First-principles data

hydroxyl-terminated α-Al₂O₃(0001) (15.3 μ-OH/nm²), band of the bend of OH bonded to two Al (the higher in wavenumber of 2 such; one mode per cell) at the reacting site before the step O-H* + SiH2Cl2 → O-SiH2Cl* + HCl, computational cell 1.4 nm² in area by PBEsol (remark: such values missed their lab check in r2SCAN+rVV10) → harmonic vibrational frequency 906 cm^-1
Si(100)-(2×1), with one H on each dimer atom, band of the Si-H stretch of SiH bonded to three Si (2 modes per cell) at the reacting site after the step Si-H* + Si(nPr)Cl3 → Si-Si(nPr)Cl2* + HCl, 1.2 nm² cell by r2SCAN+rVV10 (remark: the product may have lower forms) → intensity-weighted harmonic frequency ΣI_iω_i/ΣI_i 2177 cm^-1, ν_anh (Morse estimate) 2097 cm^-1, harmonic freq. (deuterated, H → D) 1565 cm^-1
SiO₂(101) (α-cristobalite, 4.9 single silanols/nm²), band of the antisymmetric Si-O stretch of O bonded to two Si (one mode per cell) at the reacting site after the step O-H* + SiMe3Cl → O-SiMe2Cl* + CH4, computational cell 1.6 nm² in area by r2SCAN+rVV10 (remark: such values missed their lab check in r2SCAN+rVV10; the product may have lower forms) → harmonic vibrational frequency 1119 cm^-1, harmonic freq. (deuterated, H → D) 1121 cm^-1
monoclinic HfO₂ in P2₁/c, zirconium atom occupying a hafnium lattice site paired with the hydrogen interstitial, charge +1, C1 symmetry, local vibrational mode: the 2nd highest of 2, a bend or wag of H across its bond to O by r2SCAN → harmonic frequency 952 cm^-1, harmonic LVM frequency with one ¹⁶O located 0.98 Å from the defect H replaced by ¹⁸O 948 cm^-1